First-principles data

We ran GGA-PBE on monoclinic ordered In0.5Ga0.5Te (C2/m) (remark: doubtful: it relaxed to a cell whose proportions differ from the given one's by over 8%) and found that its average volume per atom is 28 Å^3/atom.
We ran GGA-PBE on B2 CoGa (-3.6% strain along [110], no Poisson relaxation) (remark: doubtful) and found that its strain energy Es is 15.95 meV atom⁻¹.
When tetragonal ordered Zr0.5Ti0.5PdSn (P-4m2) is calculated with GGA-PBEsol, the elastic Debye temperature θD is 324.6 K.
We ran GGA-PBEsol on rhombohedral Mg2Ni3P (R-3m) (+0.5% [0001] uniaxial strain) and found that its average volume per atom is 13 Å^3/atom.
When orthorhombic KTlAl2F8 (Cmmm) is calculated with r²SCAN (remark: doubtful: it includes the strain energy of another functional's geometry), the E_f is -3.5 eV atom⁻¹.
When orthorhombic Sc3Mn2Si3 (Cmcm) is calculated with GGA-PBE, the net magnetization is 0.5 μB per atom.
We ran PBE+D3(BJ) on monoclinic BiAsN2F2 (C2/c) and found that its calculated direct gap Eg,dir is 2.233 eV.
When hexagonal ordered ScGa0.5Al0.5O3 (P-6m2) (-2.25% [1-100] uniaxial strain) is calculated with r²SCAN, the lattice constant a is 3.207 angstrom, the unit-cell edge length c is 11.71 angstrom, the D_calc is 4.432 g/cc, the mean nearest-neighbour (NN) spacing is 1.931 angstrom, the minimum distance from O to its nearest neighbors is 1.857 angstrom and the longest O–neighbour distance in the first coordination sphere is 2.134 angstrom.